Crystal	Space group	Theory	Result
rhombohedral AuIn2Li8	R-3m, rhombohedral	r2SCAN meta-GGA	5d-projected local density of states at the Fermi level per eV per gold atom 0.030; 5s-projected local density of states at the Fermi level per eV per indium atom 0.068; 5p-projected local density of states at the Fermi level per eV per indium atom 0.79
hexagonal Ge2IrY6	P-62m, hexagonal	r2SCAN meta-GGA	4d-projected local density of states at the Fermi level per eV per yttrium atom 0.68; 5d-projected local density of states at the Fermi level per eV per iridium atom 0.26; 4s-projected local density of states at the Fermi level per eV per germanium atom 0.016; 4p-projected local density of states at the Fermi level per eV per germanium atom 0.16
orthorhombic Au4In3Si	Pmm2, orthorhombic	r2SCAN meta-GGA	5d-projected local density of states at the Fermi level per eV per gold atom 0.070; 5s-projected local density of states at the Fermi level per eV per indium atom 0.098; 5p-projected local density of states at the Fermi level per eV per indium atom 0.27; 3p-projected local density of states at the Fermi level per eV per silicon atom 0.46
hexagonal CuNi2Sc3Zn3	P-62m, hexagonal	r2SCAN meta-GGA	3d-projected local density of states at the Fermi level per eV per scandium atom 1.04; 3d-projected local density of states at the Fermi level per eV per nickel atom 0.38; 3d-projected local density of states at the Fermi level per eV per copper atom 0.095; 3d-projected local density of states at the Fermi level per eV per zinc atom 0.011